[PBE+D3(BJ)] (10-10) wurtzite AlP surface, 10.0 Å thin film: calculated smallest direct gap = 1.935 eV [observed: bulk AlP (F-43m): smallest direct gap 3.6 eV (298 K, at zone centre)]